Calculated properties

Calculations on Co substituting for Li in ilmenite-type LiNbO3 (R-3) (25% Co) with DFT-PBEsol yield a net spin magnetisation per cell of 2 μ_B and a largest local magnetic moment (spin contribution) of 1.929 μ_B.
With DFT-PBEsol, we obtain for gold replacing thallium (site 1 of 2) in KTl (P6₃/mmc, #194) (1/16 substitution) (remark: doubtful: the moment doesn't fit the electron count, so bands are partly filled on this k-mesh) a net spin magnetisation per cell of 1.383 μ_B and a largest local magnetic moment (spin contribution) of 0.060 μ_B.
With DFT-PBEsol, we obtain for Hf substituting for Sn in rock-salt SnSe (Fm-3m) (3.7% Hf) (remark: doubtful) a net spin magnetisation per cell of 0.363 μ_B and a largest local magnetic moment (spin contribution) of 0.025 μ_B.
With DFT-PBEsol, we obtain for Pb substituting for Ni in NiO (R-3m) (1 in 14) a net spin magnetisation per cell of 2 μ_B and a largest local magnetic moment (spin contribution) of 1.333 μ_B.